Computed values

SiOCH, modeled as methylated amorphous SiO2 with 2.8 Si-CH3 and 1.4 OH per nm², reaction Mo(cht)(CO)3 → Mo(cht)(CO)2* + CO (Mo(cht)(CO)3 = tricarbonyl(cycloheptatriene)molybdenum), 1.45 nm² periodic slab model
functional: HSE06-D3(BJ)//r2SCAN+rVV10
remark: r2SCAN+rVV10 missed its lab check on barriers; one patch of a glass that a learned potential made; the slab may have a lower form
activation energy from the adsorbed state: 1.79 eV
saddle-point energy relative to the isolated reactants: 0.89 eV

Si(001)-(2×1):H with non-rebonded SB steps, reaction PH3(g) + H* → PH2* + H2(g) (exchange with a surface group; the two bonds swap partners) at a surface Si atom at a step's edge, 4.73 nm² simulation cell
functional: r2SCAN+rVV10
remark: not checked against measurements
activation barrier relative to the adsorbed state: 2.19 eV
energy of the transition state above the separated reactants: 1.98 eV
activation energy of the reverse reaction starting from the adsorbed products: 2.11 eV
overall energy barrier including desorption (largest rise from any state to a later one): 2.19 eV

β-Si3N4(0001) slab capped with 6.0 NH2/nm² and 6.0 NH/nm², etch step (*N)2(*NH)SiF + H2O(g) → (*N)2SiF(OH)···*NH2 (H2O adding across the Si-N back bond (to *NH); biaxially strained by +4%), lateral cell size: 1.62 nm²
functional: HSE06-D3(BJ)//r2SCAN+rVV10 with a ωB97M-V cluster correction
remark: r2SCAN+rVV10 missed its lab check on barriers
activation barrier relative to the adsorbed reactants: 1.63 eV
ΔE_TS vs. isolated reactants: 1.22 eV
reverse activation barrier: 0.70 eV